Calculated properties

1. Ni(EtCp)2 adsorbed on Al/Ni-terminated NiAl(110) precovered with 2.4 (EtCp) per nm², A = 1.64 nm²: RPBE//rev-vdW-DF2 (remark: the same calculation in rev-vdW-DF2 missed its lab check on clean surfaces; the search may have missed a lower arrangement of the layer) adsorption energy ΔE_ads (exothermic negative) 0.66 eV, ΔE_ads relative to the clean surface (positive = weaker adsorption) 0.48 eV
2. In on Hf's site near the interface of amorphous HfO2 on amorphous InGa3Zn2O8, 5.7 Å into the amorphous HfO2 from interface 1, at a site bonded to 7 O: DFT-r2SCAN (remark: one site in one model; shallow levels aren't counted) stable defect charge at EF − EV = 0, with EV that of a-InGa3Zn2O8 1 e, thermodynamically stable charge state for EF at the a-InGa3Zn2O8 CBM -1 e
3. amorphous indium gallium oxide with an atomic In:Ga ratio of 2:1, H atom (of a hydroxyl; nearest O at 0.984 and 1.98 Å; its O has Ga at 1.93 Å (which has 5 O), In at 2.34 Å (6 O), In at 2.40 Å (5 O)) at interstitial H (charge -1; as a hydroxyl; nearest metals Ga at 2.4 Å, In at 2.5 Å, In at 2.7 Å, In at 2.9 Å and In at 3.0 Å): DFT-r2SCAN (remark: such values missed their lab check, which had only other elements; a learned potential made the glass; the structure isn't a minimum in HSE06; it may ionize in a larger cell; metals trap two of the electrons, and in HSE06 such forms are almost never as stable as charge +1) NQCC C_Q for ²H 0.238 MHz, η (EFG) 0.04
4. amorphous indium gallium oxide with an atomic In:Ga ratio of 3:1, In atom (bonded to 6 O; 3.19 Å from the defect) at an O vacancy (charge +2; the missing O was bonded to 3 In; nearest metals In at 2.5 Å, In at 2.6 Å, In at 2.9 Å, Ga at 3.1 Å and In at 3.2 Å): DFT-r2SCAN (remark: such values missed their lab check, which had only other elements; a learned potential made the glass; includes a lasting rearrangement of the glass) ¹¹⁵In quadrupolar coupling constant C_Q 184 MHz, η (EFG) 0.49
5. amorphous multicomponent oxide with In, Ga and Zn cations in a mole ratio of 5:1:6, O atom (neighbours Ga at 1.84 Å (which has 5 O), Zn at 1.99 Å (5 O), Zn at 2.06 Å (5 O), In at 2.11 Å (5 O)), quenched sample no. 5, free of defects, convolved with a 1 eV broadening function, energies calibrated on the observed peak of ZnO: r2SCAN with half a core hole (remark: such values missed their lab check; a learned potential made the glass) oxygen K-edge photoabsorption onset (defined by σ reaching 0.25 Mb) 532.12 eV, normalized first moment of the O K-edge XAS spectrum over 528–548 eV 539.25 eV, energy of the 1st of 3 peaks in the oxygen K-edge X-ray absorption spectrum 536.0 eV, energy of the 2nd of 3 peaks in the O K-edge XANES 540.2 eV, hν at O K-edge XAS peak 3 of 3 542.5 eV
6. 2H-MoS2 (space group P63/mmc) with Re replacing 4.17% of the Mo atoms (7.7×10²⁰ cm⁻³), layered bulk crystal, periodic neutral dopants, pristine r2SCAN+rVV10 cell, no SOC: r2SCAN on r2SCAN+rVV10 geometries (remark: not checked against measurements) avg. energy of the Re d level in the CB (vs. VBM) 1.31 eV, conduction-band Re d-level bottom (VBM set to zero) 1.17 eV, highest energy of the Re d manifold in the CB relative to the VB edge 1.44 eV, electron filling of the rhenium d level resonant with the conduction band 0.0 %, Re contribution to the Re d-derived level in the conduction band 28 %
7. product complex of the gas-phase abstraction Ti(CH3)2Cp2 + O → Ti(CH2)(CH3)Cp2 + OH, 2S+1 = 3: PBE0-D3(BJ)//ωB97X-D3(BJ) (remark: not checked against measurements) relative enthalpy ΔH at 298 K (isolated reactants taken as zero) -53.6 kJ mol⁻¹
8. gaseous BH2(NEt2), name: (diethylamino)borane: G0W0@ωB97X-D3(BJ)//ωB97X-D3(BJ) binding energy of occupied level 13 counted down from the HOMO, degenerate levels counted once 19.9 eV
9. amorphous multicomponent oxide with In, Ga and Zn cations in a mole ratio of 1:2:1, Ga atom (bonded to 4 O; 3.13 Å from the defect) at an O vacancy holding two H (charge 0; as two H on metals; the missing O was bonded to 2 Ga and 1 Zn; nearest metals Ga at 1.7 Å, Zn at 2.6 Å, Ga at 2.6 Å, Ga at 3.1 Å and Ga at 3.1 Å): LAK on r2SCAN geometries (remark: such values missed their lab check; a learned potential made the glass; includes a lasting rearrangement of the glass) C_Q (e²qQ/h) of ⁷¹Ga 8.0 MHz
10. amorphous multicomponent oxide with In, Ga and Zn cations in a mole ratio of 2:3:1, O atom (bonded to 3 In and 1 Zn; 3.58 Å from the defect) at an O vacancy holding one H (charge -1; as H on metal; the missing O was bonded to 1 In, 1 Ga and 1 Zn; nearest metals In at 1.8 Å, Zn at 2.1 Å, Ga at 2.3 Å, In at 3.2 Å and In at 3.3 Å): LAK on r2SCAN geometries (remark: such values missed their lab check; a learned potential made the glass; it may ionize in a larger cell; metals trap two of the electrons, and in HSE06 such forms are almost never as stable as charge +1; includes a lasting rearrangement of the glass) NQCC C_Q for ¹⁷O -1.94 MHz
11. gallium vacancy near the heterointerface of pseudomorphic Al0.5Ga0.5N grown on GaN(0001), 4.1 Å into Al0.5Ga0.5N off interface 1, where GaN presents its Ga face (0001) to Al0.5Ga0.5N, 4×N coordination: DFT-HSE06 (remark: one site in one model; a metastable level; a broken-symmetry spin state; this method missed its lab check) defect transition level above the valence band of GaN for charge +1 → 0, without lattice relaxation after the transition 1.04 eV, lattice relaxation energy following the vertical +1 → 0 transition 0.38 eV, defect transition level above the valence band of GaN for charge 0 → +1, without lattice relaxation after the transition 0.29 eV, lattice relaxation energy following the vertical 0 → +1 transition 0.37 eV, configuration-coordinate difference ΔQ between the +1 and 0 charge states 1.3 amu^½ Å
12. amorphous ZnSnO3 network, one Ne atom, at one cell's bottleneck, in a ring of 2 Sn, 4 Zn and 6 O atoms, centred 1.44 Å from the nearest atom of the undisturbed glass, closest contact Ne to O 2.18 Å: rev-vdW-DF2 on r2SCAN+rVV10 geometries (remark: not checked against measurements; a learned potential made the glass; bonds of the glass change) activation energy of permeability (peak of the lowest-barrier path across the glass, gas-phase reference) 2.74 eV
13. RuTi [Pm-3m], C_i diffusion: DFT-r2SCAN (remark: not checked against measurements) 3D migration energy barrier Em without zero-point correction 1.82 eV, migration energy for three-dimensional diffusion including zero-point energy 1.78 eV
14. SiO2(101) (α-cristobalite, 4.9 single silanols/nm²), band of the C-C stretch of CH3 bonded to C (mixed with the antisymmetric N-C stretch of CH2 bonded to C and N; rock of CH3 bonded to C; one mode per cell) at the reacting site after the step O-SiMe3* + SiH2(NEt2)2 → O-SiH2(NEt2)* + SiMe3(NEt2) (earlier: SiMe3(NMe2) binds at O-H and loses NMe2 as HNMe2), simulation cell of 1.6 nm²: r2SCAN+rVV10 (remark: such values missed their lab check in r2SCAN+rVV10; the product may have lower forms) harmonic vibrational frequency 1075 cm⁻¹
15. AlN(10-10), with one F on each top Al and one H on each top N, Cl atom (bonded to Al of the surface; accepting an H bond from N) of reacted SiH2Cl2 (split into ClFH2Si (with F from the slab, with no bond to the surface) and Cl (on Al)), at a coverage of 1.08/nm²: r2SCAN+rVV10 (remark: other products may be lower) Cl(adsorbate)-Al(surface) bond distance 2.12 Å, H···A hydrogen-bond length (accepted from N) 2.53 Å, vertical distance above the highest heavy atom of the adsorbate-free surface 0.5 Å
16. MgO [Fm-3m], B on Mg's site next to F on O's site, charge +2, Cs symmetry, local vibrational mode: the highest of 4: DFT-r2SCAN mode kinetic energy fraction on the defect B 0.74, fractional contribution to the kinetic energy of the mode from one oxygen atom located 1.40 Å from the defect boron 0.15, kinetic energy distribution (KED) fraction for the more strongly contributing of 2 O atoms located 1.41 Å from the defect B 0.04, fraction of the mode's kinetic energy on an O atom 1.41 Å from the defect's B (smaller fraction of 2 such atoms) 0.04, displacement angle θ relative to ⟨111⟩ (defect B) 22 degrees